First-principles data

According to r2SCAN+rVV10, one He atom in a-Y2Si2O7 (at one cell's lowest site, centred 2.54 Å from the nearest atom of the undisturbed glass, closest contact He to Y 2.54 Å) (remark: not checked against measurements; a learned potential made the glass) has a solution energy (from the free gas, negative if bound) of 0.04 eV and a zero-point correction to the solution energy of 0.04 eV. At the r2SCAN+rVV10//rev-vdW-DF2 level, Al(CH3)2Cl adsorbed on Al-terminated Al3Ta(110) precovered with 3.6 N(CH3)2 per nm² (1.4 nm² cell) (remark: the same calculation in rev-vdW-DF2 missed its lab check on clean surfaces) shows an adsorption energy (negative if bound) of -0.96 eV and a change in adsorption energy from the clean surface (positive if weaker) of 0.74 eV. At the r2SCAN level, Sn impurity at the Σ7 (321)[-111] symmetric tilt grain boundary of face-centered cubic Rh (most stable site, one solute atom per 0.81 nm²) shows a shortest Sn-Rh distance from the solute of 2.55 Å, a Bader charge of the Sn solute of 0.89 e and a Voronoi volume of the Sn solute of 16.0 Å³. According to transition-state theory on HSE06-D3(BJ)//r2SCAN+rVV10 with a ωB97M-V cluster correction, the reaction SnH3* + H* → SnH2* + H2(g) (elimination from an adsorbed fragment; the group's H leaves with the other site's H) at two bonded surface atoms (Ge-SnH3 and Ge-H) on otherwise H-covered Ge(110) (1.36 nm² cell) (remark: not checked against measurements) has a log10 of the rate constant of crossing the barrier in s⁻¹ (300 °C) of -3.0, a log10 of the rate constant of crossing the barrier in s⁻¹ (400 °C) of -0.6 and a log10 of the rate constant of crossing the barrier in s⁻¹ (500 °C) of 1.1. According to ωB97X-D3(BJ), the oxidative addition RhCl3(g) + Si2H6(g) → Rh(SiH3)2Cl3(g) (remark: a ground state's spin is unsure) has a transition-state entropy at 298 K and 1 bar (relative to the separated reactants, triplet path, step 2 of 2) of -164.6 J/(mol K) and a zero-point contribution to the transition-state enthalpy (relative to the separated reactants, triplet path, step 2 of 2) of 4.4 kJ/mol. According to r2SCAN with HSE06 band edges, Zr on the Ga site (Zr_Ga) in ordered Ga0.75Al0.25P (P-43m) (an ordered alloy, with the pure elements as reservoirs) (remark: not checked against measurements) has a formation energy with Fermi level in mid gap of 0.55 eV and a most stable charge with Fermi level in mid gap of 1 e. At the LAK on r2SCAN geometries level, an In atom (bonded to 5 O; 3.90 Å from the defect) at interstitial H (charge +1; as a hydroxyl; nearest metals In at 2.6 Å, In at 2.6 Å, In at 2.7 Å, Zn at 2.8 Å and Zn at 2.9 Å) in amorphous indium zinc oxide with an atomic In:Zn ratio of 2:1 (remark: such values missed their lab check, which had only other elements; a learned potential made the glass; the sign means little, as η is near 1) shows a quadrupole coupling C_Q of ¹¹⁵In of 164 MHz. According to ωB97M-V/SMD//B3LYP-D4, aqueous scission of the Si-Si bond in SiF2-Si by water, assisted by H3PO4, on the edge of a 10-atom silicon cage terminated with H, a cluster model of Si (100) (3 further explicit waters, etchant at 1 mol/L, associative path) (remark: this method missed its lab check; the change with temperature is unreliable) has a Gibbs energy barrier at 80 °C (largest rise from the reactants or any minimum reached first) of 90.7 kJ/mol, a log10 of the Eyring rate per bond in s⁻¹ (80 °C, 1 mol/L of etchant) of -0.5, a Gibbs energy barrier at 160 °C (largest rise from the reactants or any minimum reached first) of 108.3 kJ/mol and a log10 of the Eyring rate per bond in s⁻¹ (160 °C, 1 mol/L of etchant) of -0.1.